First-principles data

Ni₂TiGe₂ (I4/mmm) by r2SCAN-L (remark: doubtful: it includes the strain energy of another functional's geometry) → heat of formation -0.3 eV atom⁻¹
TaP (I4₁md) by RPA@r2SCAN → heat of formation -1.0 eV atom⁻¹
AgCuAs₂S₂ (P2₁/c), superlattice, 2/2 stacking by PET-OMAD-S (machine-learned potential) → heat of formation -0.1 eV atom⁻¹
CrNi4 (I4/m) by r²SCAN (remark: doubtful: a missing or small moment may come from starting with too little spin, or none) → heat of formation 0.1 eV atom⁻¹
Cd₂Pd₃Ni₃ (P6̄m2), superlattice, 1/1 stacking by GGA-PBEsol → heat of formation 0.0 eV atom⁻¹
Sn₂Cu₂Ca (C2/m) by GGA-PBEsol → heat of formation -0.4 eV atom⁻¹
PtTe (P63/mmc) by rev-vdW-DF2 (remark: doubtful: it includes the strain energy of another functional's geometry) → heat of formation 0.0 eV atom⁻¹
Ag₄Au₂PtNi (Pm), superlattice, 1/1 stacking by r2SCAN+rVV10 (remark: doubtful: it includes the strain energy of another functional's geometry) → heat of formation 0.0 eV atom⁻¹
Ni₂Co₂Fe (P4/m), superlattice, 1/1 stacking by MACE-MPA-0 (machine-learned potential) → heat of formation 0.0 eV atom⁻¹
PtRuV₂ (Pmmm), superlattice, 4/4 stacking by vdW-DF-cx (remark: doubtful: it includes the strain energy of another functional's geometry) → heat of formation -0.3 eV atom⁻¹
Sn₂Pd₅Ag₅ (Pmma), superlattice, 2/2 stacking by GGA-PBEsol → heat of formation -0.2 eV atom⁻¹
InScTe₂ (P6̄m2), superlattice, 2/2 stacking by optPBE-vdW → heat of formation -0.8 eV atom⁻¹